At the DFT (PBE) level, Sr2CaMgF8 (space group #139) (remark: doubtful: it includes the strain energy of another functional's geometry) shows a mixing energy relative to SrCaF4 and SrMgF4 in the P4/mmm structure of 3.503 meV per atom.